Computed values

Ga2STe4 (C2/m, No. 12) was studied in DFT (LDA), where its mean atomic volume equals 27.9 Å³/atom.
Within r²SCAN+SOC, Pt4TaZn3 (P4/mmm, No. 123) is found to have a formation energy from the elements of -0.62 eV atom⁻¹.
Within PET-OMAD-S (machine-learned potential), a neutral Ge_Pt center (5-fold site) in Ge4InLa2Pt3 (P-4m2, No. 115) (30-atom simulation cell, with respect to the elemental phases) is found to have an energy of formation of 1.83 eV.
A Ba_Sr center (site 2 of 2) in Cu2O8Sr5 (I4/mmm, No. 139) (1/15 substitution) was studied in hybrid DFT (HSE06), where its a-axis length equals 8.094 angstrom, its c equals 6.551 angstrom, its mean dopant-site bond length (CN = 8) equals 2.702 angstrom and its relative change in volume per atom equals 1.246 %.
Within DFT (r2SCAN), a Co_Rh center in skutterudite As3Rh (1/8 substitution) is found to have an a-axis length of 8.465 angstrom, a mean dopant-site bond length (CN = 6) of 2.369 angstrom and a relative change in volume per atom of -1.197 %.
Within HISS, a neutral Vac_Ca center in CaCoGa4 (P2_1/m, No. 11) (supercell of 24 atoms) is found to have a DOS within ~0.4 eV of EF of 0.410 states/eV per atom.
Within PBEsol+DMFT, Al8Co4IrRh3 (P4/mmm, No. 123) is found to have a long-time d-shell moment in the paramagnet (maximum over sites) of 0.242 μ_B, a largest instantaneous d-shell magnetic moment of 1.360 μ_B and a quasiparticle mass enhancement 1/Z of 1.405.
A (110) slab of Ga2O7V2 (C2/m, No. 12) (t_film = 9.7 Å) was studied in DFT (r2SCAN), where its electron affinity χ equals 4.48 eV.